| formula | symmetry | system | theory | remark | result |
|---|---|---|---|---|---|
| TlTe | I4/mcm, no. 140 | r2SCAN structure | LAK + Boltzmann transport with a constant relaxation time | the same calculation in r2SCAN missed its lab check on Hall coefficients for a constant mean free path; without dispersion, so weakly bound layers or chains may lie too far apart; a component's sign depends on the scattering that is assumed; so anisotropic that a polycrystal's value can lie far from the mean | low-field Hall coefficient R0 for H ∥ a at T = 295 K -6.71 ×10⁻¹⁰ m³/C; normal Hall coefficient at 295 K in a weak magnetic field parallel to c (negative for n-type conduction) 44.3 ×10⁻¹⁰ m³/C; ordinary Hall effect (OHE) coefficient averaged over orientations at 295 K (weak field, negative for electrons) 10.3 ×10⁻¹⁰ m³/C |
| LuRuGe | Pnma, no. 62 | r2SCAN structure, axes b < a < c | LAK + Boltzmann transport with a constant relaxation time | the same calculation in r2SCAN missed its lab check on Hall coefficients for a constant mean free path; so anisotropic that a polycrystal's value can lie far from the mean | low-field Hall coefficient R0 for H ∥ a at T = 295 K 1.47 ×10⁻¹⁰ m³/C; weak-field ordinary Hall coefficient at 295 K with the magnetic field along the b axis 4.25 ×10⁻¹⁰ m³/C; normal Hall coefficient at 295 K in a weak magnetic field parallel to c (negative for n-type conduction) 4.01 ×10⁻¹⁰ m³/C; ordinary Hall effect (OHE) coefficient averaged over orientations at 295 K (weak field, negative for electrons) 3.24 ×10⁻¹⁰ m³/C |
| orthorhombic TiNiSi | Pnma | r2SCAN structure, axes b < a < c | LAK + Boltzmann transport with a constant relaxation time | the same calculation in r2SCAN missed its lab check on Hall coefficients for a constant mean free path | low-field Hall coefficient R0 for H ∥ a at T = 295 K -159 ×10⁻¹⁰ m³/C; weak-field ordinary Hall coefficient at 295 K with the magnetic field along the b axis 43.0 ×10⁻¹⁰ m³/C; normal Hall coefficient at 295 K in a weak magnetic field parallel to c (negative for n-type conduction) 0.847 ×10⁻¹⁰ m³/C; ordinary Hall effect (OHE) coefficient averaged over orientations at 295 K (weak field, negative for electrons) -38.5 ×10⁻¹⁰ m³/C |
| MgGa | I41/a, no. 88 | r2SCAN structure | PBEsol + Boltzmann transport with a constant mean free path | the same calculation in r2SCAN missed its lab check | low-field Hall coefficient R0 for H ∥ a at T = 295 K 0.911 ×10⁻¹⁰ m³/C; normal Hall coefficient at 295 K in a weak magnetic field parallel to c (negative for n-type conduction) 2.75 ×10⁻¹⁰ m³/C; ordinary Hall effect (OHE) coefficient averaged over orientations at 295 K (weak field, negative for electrons) 1.52 ×10⁻¹⁰ m³/C |
| Li2Ca2Ta3O10 | I4/mmm, no. 139 | r2SCAN structure | r2SCAN + Boltzmann transport with a constant mean free path | this method missed its lab check; so anisotropic that a polycrystal's value can lie far from the mean; numerically unsure, as it hardly conducts in one direction | low-field Hall coefficient R0 for H ∥ a at T = 295 K -34.8 ×10⁻¹⁰ m³/C; normal Hall coefficient at 295 K in a weak magnetic field parallel to c (negative for n-type conduction) -13.2 ×10⁻¹⁰ m³/C; ordinary Hall effect (OHE) coefficient averaged over orientations at 295 K (weak field, negative for electrons) -27.6 ×10⁻¹⁰ m³/C |
| B2 MgAg | - | r2SCAN structure | r2SCAN + Boltzmann transport with a constant mean free path | this method missed its lab check | ordinary low-field Hall coefficient RH at 295 K (negative for electrons) 0.557 ×10⁻¹⁰ m³/C |
| KCu4As2 | R-3m, no. 166 | r2SCAN structure | LAK + Boltzmann transport with a constant mean free path | the same calculation in r2SCAN missed its lab check; the mean Hall coefficient's sign depends on the scattering that is assumed; so anisotropic that a polycrystal's value can lie far from the mean; numerically unsure, as it hardly conducts in one direction | low-field Hall coefficient R0 for H ∥ a at T = 295 K 17.7 ×10⁻¹⁰ m³/C; normal Hall coefficient at 295 K in a weak magnetic field parallel to c (negative for n-type conduction) 5.32 ×10⁻¹⁰ m³/C; ordinary Hall effect (OHE) coefficient averaged over orientations at 295 K (weak field, negative for electrons) 13.6 ×10⁻¹⁰ m³/C |
| bcc Rb | - | r2SCAN structure | HSE06 + Boltzmann transport with a constant relaxation time | the same calculation in r2SCAN missed its lab check on Hall coefficients for a constant mean free path | ordinary low-field Hall coefficient RH at 295 K (negative for electrons) -5.90 ×10⁻¹⁰ m³/C |
| L10 PdCd | - | - | PBEsol + Boltzmann transport with electron-phonon scattering | the same calculation in r2SCAN missed its lab check on Hall coefficients for a constant mean free path; the functionals disagree on the Hall coefficient's sign | low-field Hall coefficient R0 for H ∥ a at T = 295 K -0.313 ×10⁻¹⁰ m³/C; normal Hall coefficient at 295 K in a weak magnetic field parallel to c (negative for n-type conduction) 0.937 ×10⁻¹⁰ m³/C; ordinary Hall effect (OHE) coefficient averaged over orientations at 295 K (weak field, negative for electrons) 0.104 ×10⁻¹⁰ m³/C; 295 K Hall mobility calculated from directional means (phonon scattering only) 3.3 cm² V⁻¹ s⁻¹ |
| CaZn2Ge2 | I4/mmm, no. 139 | r2SCAN structure | r2SCAN + Boltzmann transport with a constant relaxation time | this method missed its lab check on Hall coefficients for a constant mean free path; a component's sign depends on the scattering that is assumed | low-field Hall coefficient R0 for H ∥ a at T = 295 K 6.47 ×10⁻¹⁰ m³/C; normal Hall coefficient at 295 K in a weak magnetic field parallel to c (negative for n-type conduction) 2.09 ×10⁻¹⁰ m³/C; ordinary Hall effect (OHE) coefficient averaged over orientations at 295 K (weak field, negative for electrons) 5.01 ×10⁻¹⁰ m³/C |
| NbNiP2 | Pnma, no. 62 | r2SCAN structure, axes b < a < c | PBEsol + Boltzmann transport with a constant relaxation time | the same calculation in r2SCAN missed its lab check on Hall coefficients for a constant mean free path | low-field Hall coefficient R0 for H ∥ a at T = 295 K 13.8 ×10⁻¹⁰ m³/C; weak-field ordinary Hall coefficient at 295 K with the magnetic field along the b axis 2.17 ×10⁻¹⁰ m³/C; normal Hall coefficient at 295 K in a weak magnetic field parallel to c (negative for n-type conduction) 1.74 ×10⁻¹⁰ m³/C; ordinary Hall effect (OHE) coefficient averaged over orientations at 295 K (weak field, negative for electrons) 5.90 ×10⁻¹⁰ m³/C |
| Sr2N | R-3m, no. 166 | r2SCAN structure | r2SCAN + SOC + Boltzmann transport with a constant relaxation time | the same calculation in r2SCAN missed its lab check on Hall coefficients for a constant mean free path; without dispersion, so weakly bound layers or chains may lie too far apart; so anisotropic that a polycrystal's value can lie far from the mean | low-field Hall coefficient R0 for H ∥ a at T = 295 K -8.42 ×10⁻¹⁰ m³/C; normal Hall coefficient at 295 K in a weak magnetic field parallel to c (negative for n-type conduction) -5.87 ×10⁻¹⁰ m³/C; ordinary Hall effect (OHE) coefficient averaged over orientations at 295 K (weak field, negative for electrons) -7.57 ×10⁻¹⁰ m³/C |
| TaPd | P4/nmm, no. 129 | r2SCAN structure | PBEsol + Boltzmann transport with a constant mean free path | the same calculation in r2SCAN missed its lab check; a component's sign depends on the scattering that is assumed; so anisotropic that a polycrystal's value can lie far from the mean | low-field Hall coefficient R0 for H ∥ a at T = 295 K 0.073 ×10⁻¹⁰ m³/C; normal Hall coefficient at 295 K in a weak magnetic field parallel to c (negative for n-type conduction) -0.679 ×10⁻¹⁰ m³/C; ordinary Hall effect (OHE) coefficient averaged over orientations at 295 K (weak field, negative for electrons) -0.177 ×10⁻¹⁰ m³/C |
| AgMo6Te6 | C2/m, no. 12 | r2SCAN structure, axes b < c < a | PBEsol + Boltzmann transport with a constant mean free path | the same calculation in r2SCAN missed its lab check; without dispersion, so weakly bound layers or chains may lie too far apart; the mean Hall coefficient's sign depends on the scattering that is assumed; so anisotropic that a polycrystal's value can lie far from the mean | ordinary Hall effect (OHE) coefficient averaged over orientations at 295 K (weak field, negative for electrons) 6.36 ×10⁻¹⁰ m³/C |
| gamma-ZrH | P42/mmc, no. 131 | r2SCAN structure | LAK + Boltzmann transport with a constant relaxation time | the same calculation in r2SCAN missed its lab check on Hall coefficients for a constant mean free path; the mean Hall coefficient's sign depends on the scattering that is assumed; so anisotropic that a polycrystal's value can lie far from the mean | low-field Hall coefficient R0 for H ∥ a at T = 295 K -0.658 ×10⁻¹⁰ m³/C; normal Hall coefficient at 295 K in a weak magnetic field parallel to c (negative for n-type conduction) 0.797 ×10⁻¹⁰ m³/C; ordinary Hall effect (OHE) coefficient averaged over orientations at 295 K (weak field, negative for electrons) -0.173 ×10⁻¹⁰ m³/C |
| AlB2-type NbB2 | P6/mmm, no. 191 | r2SCAN structure | PBEsol + Boltzmann transport with a constant relaxation time | the same calculation in r2SCAN missed its lab check on Hall coefficients for a constant mean free path | low-field Hall coefficient R0 for H ∥ a at T = 295 K -1.30 ×10⁻¹⁰ m³/C; normal Hall coefficient at 295 K in a weak magnetic field parallel to c (negative for n-type conduction) -0.776 ×10⁻¹⁰ m³/C; ordinary Hall effect (OHE) coefficient averaged over orientations at 295 K (weak field, negative for electrons) -1.13 ×10⁻¹⁰ m³/C |